First-principles data

Calculations on the reaction 5 Mo(CO)6(g) + 6 SiH3Cl(g) → Mo5Si3(s) + 3 SiCl2(g) + 30 CO(g) + 9 H2(g) with RPBE//rev-vdW-DF2 (remark: this method missed its lab check, putting depositions too far uphill) yield an electronic reaction energy of 23.50 eV, a reaction free energy with each gas at 1 bar (200 °C) of 1.07 eV, a reaction free energy with each gas at 1 bar (300 °C) of -3.17 eV and a reaction free energy with each gas at 1 bar (400 °C) of -7.37 eV. With ωB97M-V/SMD//B3LYP-D4, we obtain for Si-H bond oxidation by HO2⁻ in water (Si cluster model SiH(SiH3)2-H) (multi-step oxidation in 1 M etchant, no added explicit water molecules) (remark: this method missed its lab check; with so few waters the separated reactants lie too high, so the etchant seems too reactive) an electronic energy of the reactant complex relative to the separated reactants of -11.2 kJ/mol, an electronic energy of the first transition state relative to the separated reactants (Si-O forms) of -23.2 kJ/mol, an electronic energy of the intermediate relative to the separated reactants (adduct) of -52.3 kJ/mol and an electronic energy of the product complex relative to the separated reactants of -470.0 kJ/mol. With r²SCAN+rVV10 on rev-vdW-DF2 geometries, we obtain for an ordered monolayer of the phosphonic acid C4H11O3P (R-PO(OH)2 → RPO3H* + H*, R = butyl, H* on a surface anion) on bare β-Ga2O3(010) (1.46 molecules per nm², 1 per cell) (remark: this kind of calculation missed its lab check; such changes were mostly too negative; protons moved, so the layer isn't quite the equation's product) a change in work function on coating (the step in the vacuum level, with no band bending) of -0.44 eV. With PBEsol + spin-orbit coupling + Boltzmann transport, we obtain for fluorite PtAl2(110) under a thin melt-quenched Al2O3 layer (51 atoms/nm² layer, averaged over 2 samples, 148 Å² surface cell) (remark: the same calculation in r2SCAN missed its lab check on pure metals; a learned potential made the layer) a diffuseness 1 - p of electron scattering (share of drift momentum lost, 0 if specular) of 0.873, an added resistivity times thickness per surface of a thick film (averaged over current directions) of 13.48 μΩ cm nm, an added resistivity times thickness per surface of a thick film (current along [1-10]) of 14.01 μΩ cm nm and an added resistivity times thickness per surface of a thick film (current along [001]) of 12.94 μΩ cm nm. Calculations on a substitutional Bi impurity at the La site (Bi(La)) in A-La2O3 with r²SCAN with HSE06 band edges (remark: spin-orbit coupling matters here, and is left out; r2SCAN misplaces the host's 4f levels; the host's gap may be too narrow) yield a transition level above valence band (-2/-4) of 4.17 eV and a transition level below conduction band (-2/-4) of 1.11 eV. With G0W0@ωB97X-D3(BJ)//ωB97X-D3(BJ), we obtain for gaseous Ge(SH)2 (name: bis(sulfanyl)germanium) (remark: not checked against measurements) a binding energy of occupied level 8 (counted from the highest, with levels of like energy grouped) of 22.2 eV and a binding energy of occupied level 9 (counted from the highest, with levels of like energy grouped) of 23.3 eV. With rev-vdW-DF2, we obtain for HCOO adsorbed on Mo(110) precovered with 1.1 PhMe per nm² (1.75 nm² cell) (remark: this method missed its lab check on clean surfaces) a formation energy (against H2O(g), CH4(g) and H2(g)) of -0.21 eV. Calculations on brittle cleavage along a (111) sheet of Si solutes occupying Co lattice sites in CoSi2 [Fm-3m] (fluorite-type structure, 2.05 Si per nm² or 1 per 4 primitive cells of the plane, neutral cell, cut between atomic planes 1.53 Å apart, with Si outermost on both sides, with Si on the relaxed surface after cleaving) with r2SCAN yield a work function (of the face with Si) of 4.58 eV. With r²SCAN on r²SCAN+rVV10 geometries, we obtain for W-site-doped 2H-WSe2 (P63/mmc) with an atomic ratio Re/(W + Re) of 3.12% (5.0×10²⁰ cm⁻³) (bulk layered crystal, periodic neutral dopants, undoped r2SCAN+rVV10 lattice, site symmetry mm2, no SOC) (remark: not checked against measurements; another form is close in energy, and other methods may prefer it; one dopant per cell can't show mixed charge states) a number of free carriers per dopant in the host's bands of 0.00. Calculations on H2 adsorbate on the Si-terminated (011) surface of IrSi (axis setting b < a < c) precovered with 12.7 H atoms per nm² (surface cell area 1.57 nm²) with rev-vdW-DF2 (remark: this method missed its lab check on clean surfaces) yield an adsorption energy (negative if bound) of -0.07 eV and a change in adsorption energy from the clean surface (positive if weaker) of -0.01 eV. With r2SCAN, we obtain for H at a Σ = 7 (321)[-111] symmetric tilt boundary in BCC W (most stable site, solute coverage of 1 atom per 0.94 nm²) a shortest H-W distance from the solute of 1.91 Å, a Bader charge of the H solute of -0.49 e and a Voronoi volume of the H solute of 11.6 Å³. Calculations on substitutional Cu (Cu(Ge)) in diamond-cubic Ge [Fd-3m] (at the measured lattice, charge -2, spin 1/2, about Cs symmetry, nucleus: Ge with 1 Cu at 2.30 Å and 3 Ge at 2.43 to 2.47 Å, 3.73 Å from the atom with the most spin, mean of 2 alike) with DD-PBE0 on HSE06 geometries (remark: probably depends on the cell's size; sensitive to the k-mesh) yield a net spin on the atom (in its Voronoi cell) of 0.039 electrons. Calculations on an ordered monolayer of the phosphonic acid C11H26NO3P (R-PO(OH)2 → RPO3H* + ½ H2, R = 11-aminoundecyl) on clean TiN(100) (molecular coverage 4.48 nm⁻², 2 per periodic cell) with rev-vdW-DF2 (remark: not checked against measurements) yield a reaction energy per molecule (from the uncoated surface and the gas, negative if favourable) of -4.04 eV, a reaction energy per area (from the uncoated surface and the gas, negative if favourable) of -18.1 eV/nm² and a work function of the uncoated surface of 3.19 eV. With DD-PBE0 on HSE06 geometries, we obtain for a F–H defect pair (F(O)–H(i)) in α-quartz GeO2 [P3_121] (charge +1, spin 1/2, about C1 symmetry, nucleus: O with 2 Ge at 1.76 Å, 1.76 Å from the atom with the most spin) (remark: this charge is never the stable one) an isotropic ¹⁷O hyperfine coupling a of -58.0 MHz, an axial ¹⁷O hyperfine coupling b (A∥ = a + 2b) of -19.5 MHz, a quadrupole coupling eQVzz/h of ¹⁷O of -6.62 MHz and a net spin on the atom (in its Voronoi cell) of 0.108 electrons. With PBEsol on HSE06 geometries, we obtain for a substitutional vanadium impurity at the Zr site in baddeleyite (ZrO2) (charge -1, spin 1, about C1 symmetry, nucleus: O with 2 Zr at 2.03 to 2.05 Å and 1 V at 2.05 Å, 2.05 Å from the atom with the most spin) (remark: the sign means little, as η is near 1) a quadrupole coupling eQVzz/h of ¹⁷O of -1.21 MHz. With harmonic transition-state theory on rev-vdW-DF2, we obtain for the CH3C(O)2CHC(O)O* + O* → CH3C(O)2CC(O)O* + OH* step on the (100) surface of Rh (remark: this method missed its lab check on barriers) a log10 of the forward rate constant in s⁻¹ (200 °C, per site at unit coverages) of -3.7, a log10 of the forward rate constant in s⁻¹ (300 °C, per site at unit coverages) of -0.8, a log10 of the forward rate constant in s⁻¹ (400 °C, per site at unit coverages) of 1.2 and a log10 of the backward rate constant in s⁻¹ (300 °C, per site at unit coverages) of -0.3. With r2SCAN, we obtain for a Be–Ga defect pair (Be(Ga)–Ga(As)) in ZB GaAs (charge +1, atom: As with 1 Be at 2.22 Å and 3 Ga at 2.47 to 2.52 Å, 2.2 Å from the defect) (remark: the ground state's spin is unsure) a Bader charge of As (ground state) of -1.03 e and a change in the Bader charge of As (from the perfect crystal) of -0.36 e. Calculations on t-HfO2:Na (P42/nmc) with 6.25% Na on the cation sublattice and 4.69% charge-compensating V_O on the O sublattice (0 GPa, Hf30Na2O61 quasirandom supercell, single configuration) with r²SCAN+rVV10 (remark: the tetragonal cell is distorted, and is tetragonal only on average) yield a mean Born effective charge of Na of 1.14 e, a mean Born effective charge of Hf of 5.15 e and a mean Born effective charge of O of -2.57 e. Calculations on an O atom (bonded to C, and to Ir of the surface) of intact adsorbed Co(CO)3(NO) on Ir(111) with one fcc-bound O atom per four top-layer Ir atoms (2×2 periodicity) (adsorbed at an areal density of 0.98/nm²) with r²SCAN on r²SCAN+rVV10 geometries (remark: partly dissociated, with a bond stretched by over 18%; at best metastable, as a reacted form is lower) yield a Bader charge of O (ground state) of -1.09 e, a Bader charge of O (with the core hole, counting its charge) of -0.73 e and an adsorbate's gain of Bader electrons with the core hole (which overstates the charge transfer) of 0.86. Calculations on the reactant complex of the gas-phase abstraction Al(CH3)2Cl + GeH3 → Al(CH3)2 + GeH3Cl (doublet) with ωB97X-D3(BJ) yield a Al-Cl distance (bond that the reaction breaks) of 2.14 Å, a Al-Cl Mayer bond order (bond that the reaction breaks) of 1.06, a Ge-Cl distance (bond that the reaction forms) of 3.46 Å and a Ge-Cl Mayer bond order (bond that the reaction forms) of 0.06. With HSE06, we obtain for a substitutional Mn impurity at the Ti site (Mn(Ti)) in anatase TiO2 [I4_1/amd] (charge -1, spin 2, about D2d symmetry, nucleus: Mn with 6 O at 1.90 to 2.02 Å, part of the defect and with the most spin) (remark: not checked against measurements) a quadrupole coupling eQVzz/h of ⁵⁵Mn of 49.6 MHz and a field-gradient asymmetry η of 0.00. Calculations on SiO2 [P4_12_12] (α-cristobalite, uniaxial tension along [110], other stresses relaxed) with r2SCAN (remark: past the first instability in r2SCAN) yield a volume change (at 7.5% tensile strain) of 9.7 %, a volume change (at 10% tensile strain) of 13.7 %, a volume change (at 12.5% tensile strain) of 17.7 %, a volume change (at 13.1% tensile strain) of 18.9 %, a volume change (at 13.8% tensile strain) of 20.0 % and a volume change (at 14.4% tensile strain) of 20.5 %. With r²SCAN ΔSCF on HSE06 geometries, we obtain for an O atom (bonded to 1 Zr at 2.07 Å and 2 Hf at 2.17 to 2.19 Å; 4.1 Å from the defect's centre; 4.3 Å into the amorphous Hf0.5Zr0.5O2 from the SiO2/Hf0.5Zr0.5O2 interface nearest the channel's upper face) at interstitial H (charge -1; 4.7 Å into the amorphous Hf0.5Zr0.5O2 from the SiO2/Hf0.5Zr0.5O2 interface nearest the channel's lower face) in a stack of Hf0.5Zr0.5O2/SiO2 bilayer on (001) silicon (remark: atoms' shifts narrowly missed their lab check; one small model of the interface; includes this model's interface dipole) a core-level O 1s binding-energy shift (relative to the mean line inside the amorphous SiO2 on the channel's upper face without the defect) of -1.91 eV. With harmonic transition-state theory on rev-vdW-DF2, we obtain for the reaction Ti(N(CH3)2)2Cl* → Ti(N(CH3)2)Cl* + N(CH3)2* on Si/Ti-terminated C54-TiSi2(131) (axes a < b < c) (remark: this method missed its lab check on barriers) a log10 of the forward rate constant in s⁻¹ (200 °C) of 2.0, a log10 of the forward rate constant in s⁻¹ (300 °C) of 4.0, a log10 of the forward rate constant in s⁻¹ (400 °C) of 5.4 and a log10 of the backward rate constant in s⁻¹ (300 °C, per site at unit coverages) of 2.7. With DD-PBE0 on HSE06 geometries, we obtain for La on Hf's site next to Lu on Hf's site in monoclinic HfO2 [P21/c] (charge -1, spin 1/2, about C1 symmetry, nucleus: La with 7 O at 2.24 to 2.45 Å, part of the defect, 2.3 Å from the atom with the most spin) (remark: this charge is never the stable one; the isotropic part lacks core polarization) an isotropic ¹³⁹La hyperfine coupling a of 170 MHz and an axial ¹³⁹La hyperfine coupling b (A∥ = a + 2b) of 52.2 MHz. Calculations on an extra Sn atom in amorphous SiBCN with 8% H (charge 0, mean over cells) with r2SCAN (remark: the glass is a bond-switching model) yield a Bader charge of Sn (at the transition state of migration) of 1.27 e, a net spin moment (at the transition state of migration) of 0.0 μB, a distance from Sn to its nearest atom (at the transition state of migration) of 2.24 Å and a strain energy of the glass (at the transition state of migration) of 3.08 eV. With TASK on r²SCAN geometries, we obtain for InGaZnO4 (R3m) with Re on 11.1% of the Zn sites (1.4×10²¹ cm⁻³) (crystal with Ga and Zn in separate layers, periodic array of neutral dopants, at the undoped r2SCAN lattice, site symmetry 1, no spin-orbit coupling) (remark: the same calculation in HSE06 missed its lab check; another form is close in energy, and other methods may prefer it) a calculated change in the band gap (undoped host with as many electrons in jellium) of -0.034 eV, a rise of the absorption edge (undoped host with as many electrons in jellium) of 1.244 eV, an optical effective mass (undoped host with as many electrons in jellium) of 0.473 m_e and a unscreened plasma energy (undoped host with as many electrons in jellium) of 1.99 eV. Calculations on an O atom (bonded to 1 In, 1 Ga and 1 Zn; 3.68 Å from the defect) at interstitial H (charge -1; as a hydroxyl; nearest metals Zn at 2.5 Å, Ga at 2.5 Å, Ga at 2.6 Å, Zn at 2.9 Å and Ga at 3.1 Å) in amorphous In-Ga-Zn oxide (In:Ga:Zn = 1:2:1) with LAK on r²SCAN geometries (remark: such values missed their lab check; a learned potential made the glass; it may ionize in a larger cell; metals trap two of the electrons, and in HSE06 such forms are almost never as stable as charge +1; includes a lasting rearrangement of the glass) yield a quadrupole coupling C_Q of ¹⁷O of 4.70 MHz. With LAK with a full core hole on r²SCAN geometries, we obtain for an O atom (neighbours Zn at 1.88 Å (which has 3 O), Zn at 1.90 Å (4 O), Zn at 1.92 Å (4 O); 3.35 Å from the defect) at an O vacancy (charge 0; the missing O was bonded to 4 Zn; nearest metals Zn at 1.6 Å, Zn at 1.7 Å, Zn at 1.8 Å, Zn at 2.0 Å and Zn at 3.4 Å) in amorphous In-Zn mixed oxide with a molar In-to-Zn ratio of 1:5 (remark: such values missed their lab check; a learned potential made the glass) a shift of the onset of the O K-edge absorption (relative to the same atom without the defect) of -0.49 eV and a shift of the centroid of the O K-edge absorption (relative to the same atom without the defect) of -0.21 eV. Calculations on a Mo interstitial defect (Mo(i)) in ordered In0.25Al0.75P [P-43m] (ordered alloy) with DD-RSH-CAM (remark: a lower state may be missing; less sure for a partly filled d or f shell; this method missed its lab check) yield a transition level above valence band (+2/+1) of 0.77 eV, a transition level below conduction band (+2/+1) of 1.78 eV, a transition level above valence band (+1/0) of 1.39 eV and a transition level below conduction band (+1/0) of 1.16 eV. Calculations on the gas-phase ion-pair formation e⁻ + InH(NMe2) → InH⁻ + NMe2⁺ (rearranged) + e⁻ with r²SCAN-D4//ωB97X-D3(BJ) (remark: not checked against measurements) yield a thermochemical threshold energy at 0 K of 6.63 eV. With LDA, we obtain for Si-doped wurtzite ZnO with Si on 2.08% of cation sites and charge-compensating vacancies on 2.08% of cation sites (zero external stress, single Zn46SiO48 SQS cell, lowest-lying free (unconstrained) switching path found, 48-f.u. cell) (remark: not checked against measurements) a switching barrier of 59.3 meV per formula unit.